Within ωB97M-V without VV10//ωB97X-D3(BJ), gaseous GaCl3(NMe3) (name: trichloro(trimethylamine)gallium) is found to have a dipole moment of 6.65 D.
Within ωB97M-V without VV10//ωB97X-D3(BJ), gaseous Sr(OH)2 (name: dihydroxostrontium) is found to have a dipole moment of 3.09 D.
Within ωB97X-D3(BJ), gaseous PtH(CH3)Cl2(CO)2 is found to have a dipole moment of 2.11 D.
Within PBE0-D3(BJ), gaseous [AlH2(SH)]2 is found to have a dipole moment of 1.84 D, an E_HOMO of -8.32 eV, a computed HOMO-LUMO energy gap of 7.38 eV, a zero-point vibrational energy of 128.9 kJ/mol, a standard molar entropy S°_m(298 K) of 354 J/(mol K) and a strongest infrared absorption peak, harmonic wavenumber of 708 cm⁻¹.
gaseous PdMe2(PMe3)2 was studied in PBE0-D3(BJ), where its dipole moment equals 5.38 D, its E_HOMO equals -5.55 eV, its computed HOMO-LUMO energy gap equals 5.15 eV, its zero-point vibrational energy equals 793.1 kJ/mol, its standard molar entropy S°_m(298 K) equals 590 J/(mol K) and its strongest infrared absorption peak, harmonic wavenumber equals 958 cm⁻¹.
a neutral I atom interacting with a neutral Os atom in vacuum (lowest state identified, negative values mean the osmium end is negative) was studied in scalar-relativistic r2SCAN, where its μ(R = 1.5 Å) equals -0.44 D, its μ(R = 1.6 Å) equals 0.37 D, its μ(R = 1.8 Å) equals 0.50 D, its μ(R = 2 Å) equals 0.63 D, its μ(R = 2.2 Å) equals 0.92 D and its μ(R = 2.4 Å) equals 1.41 D.
Within rev-vdW-DF2, gaseous Sn(C7H5O2)(Me)3 (C7H5O2 has SMILES O=c1cccccc1[O-]) (from the crystal with space group P21/c, 4 formula units per primitive cell) is found to have a dipole moment of 2.38 D, an average tin–oxygen bond length of 2.258 Å and an average tin–carbon bond length of 2.166 Å.
Within scalar-relativistic r2SCAN, a neutral F atom interacting with a neutral Ga atom in vacuum (lowest state identified, negative values mean the gallium end is negative) is found to have a μ(R = 0.15 Å) of -4.58 D, a μ(R = 0.2 Å) of -4.04 D, a μ(R = 0.25 Å) of -3.33 D, a μ(R = 0.3 Å) of 0.50 D, a μ(R = 0.35 Å) of 1.74 D and a μ(R = 0.4 Å) of 2.41 D.
Within PBE0-D3(BJ), gaseous [IrCl(CO)2]2 is found to have a dipole moment of 0.00 D, an E_HOMO of -7.55 eV, a computed HOMO-LUMO energy gap of 5.17 eV, a zero-point vibrational energy of 103.7 kJ/mol, a standard molar entropy S°_m(298 K) of 508 J/(mol K) and a strongest infrared absorption peak, harmonic wavenumber of 2120 cm⁻¹.
Within PBE0-D3(BJ), gaseous GaEt3(CO) is found to have a dipole moment of 0.98 D, an E_HOMO of -6.69 eV, a computed HOMO-LUMO energy gap of 5.14 eV, a zero-point vibrational energy of 526.1 kJ/mol, a standard molar entropy S°_m(298 K) of 511 J/(mol K) and a strongest infrared absorption peak, harmonic wavenumber of 3025 cm⁻¹.
gaseous Zr(OH)3 (name: trihydroxozirconium) was studied in ωB97M-V without VV10//ωB97X-D3(BJ), where its dipole moment equals 0.00 D.
Within rev-vdW-DF2, gaseous Hf(C5Me5)(CH6B)3 (CH6B has SMILES [BH3-]C) (from the crystal with space group P43, 4 formula units per primitive cell, hypothetical packing copied from the Zr analogue) is found to have a dipole moment of 4.08 D, an average hafnium–carbon bond length of 2.514 Å and an average hafnium–boron bond length of 2.339 Å.
gaseous CuCp(NCMe) (NCMe: acetonitrile) was studied in PBE0-D3(BJ), where its dipole moment equals 7.48 D, its E_HOMO equals -5.16 eV, its computed HOMO-LUMO energy gap equals 4.50 eV, its zero-point vibrational energy equals 340.9 kJ/mol, its standard molar entropy S°_m(298 K) equals 401 J/(mol K) and its strongest infrared absorption peak, harmonic wavenumber equals 780 cm⁻¹.
Within scalar-relativistic r2SCAN, an isolated pair of neutral V and Nb atoms (lowest electronic state found, positive if the Nb end is positive) is found to have a μ(R = 0.25 Å) of 3.37 D, a μ(R = 0.3 Å) of 3.26 D, a μ(R = 0.35 Å) of 1.49 D, a μ(R = 0.4 Å) of 0.49 D, a μ(R = 0.45 Å) of -1.19 D and a μ(R = 0.5 Å) of -3.67 D.
a neutral Zr atom interacting with a neutral Os atom in vacuum (lowest state identified, negative values mean the osmium end is negative) was studied in scalar-relativistic r2SCAN, where its μ(R = 0.8 Å) equals -1.13 D, its μ(R = 0.9 Å) equals -2.74 D, its μ(R = 1 Å) equals -3.13 D, its μ(R = 1.1 Å) equals -3.44 D, its μ(R = 1.2 Å) equals -3.43 D and its μ(R = 1.3 Å) equals -3.30 D.
Within scalar-relativistic r2SCAN, an isolated pair of neutral Xe and Lu atoms (lowest electronic state found, positive if the Lu end is positive) is found to have a μ(R = 1.5 Å) of 0.81 D, a μ(R = 1.6 Å) of 0.58 D, a μ(R = 1.8 Å) of -0.55 D, a μ(R = 2 Å) of -2.06 D, a μ(R = 2.2 Å) of -2.93 D and a μ(R = 2.4 Å) of -3.10 D.
Within PBE0-D3(BJ), gaseous GaH3 is found to have a dipole moment of 0.00 D, an E_HOMO of -8.59 eV, a computed HOMO-LUMO energy gap of 6.77 eV, a zero-point vibrational energy of 49.2 kJ/mol, a standard molar entropy S°_m(298 K) of 218 J/(mol K) and a strongest infrared absorption peak, harmonic wavenumber of 1989 cm⁻¹.
gaseous SiCpCl3 was studied in PBE0-D3(BJ), where its dipole moment equals 1.75 D, its E_HOMO equals -6.88 eV, its computed HOMO-LUMO energy gap equals 5.72 eV, its zero-point vibrational energy equals 235.1 kJ/mol, its standard molar entropy S°_m(298 K) equals 411 J/(mol K) and its strongest infrared absorption peak, harmonic wavenumber equals 600 cm⁻¹.
a neutral Rb atom interacting with a neutral Hf atom in vacuum (lowest state identified, negative values mean the hafnium end is negative) was studied in scalar-relativistic r2SCAN, where its μ(R = 2.4 Å) equals -6.02 D, its μ(R = 2.6 Å) equals -6.58 D, its μ(R = 2.8 Å) equals -6.94 D and its μ(R = 3 Å) equals -7.29 D.
Within ωB97M-V without VV10//ωB97X-D3(BJ), gaseous LaCl3(SMe2) (name: trichloro(dimethyl sulfide)lanthanum) is found to have a dipole moment of 3.24 D.
Within ωB97M-V without VV10//ωB97X-D3(BJ), gaseous CuH2 (name: copper dihydride) is found to have a dipole moment of 2.00 D.
gaseous Al(OMe) (name: methoxoaluminium) was studied in ωB97M-V without VV10//ωB97X-D3(BJ), where its dipole moment equals 0.83 D.
gaseous Ti(NHMe)(OMe)3 (name: trimethoxo(methylamido)titanium) was studied in ωB97M-V without VV10//ωB97X-D3(BJ), where its dipole moment equals 0.70 D.
Within scalar-relativistic r2SCAN, an isolated pair of neutral Rb and Ir atoms (lowest electronic state found, positive if the Ir end is positive) is found to have a μ(R = 1.4 Å) of 0.08 D, a μ(R = 1.5 Å) of -0.45 D, a μ(R = 1.6 Å) of -1.07 D, a μ(R = 1.8 Å) of -2.45 D, a μ(R = 2 Å) of -5.79 D and a μ(R = 2.2 Å) of -6.53 D.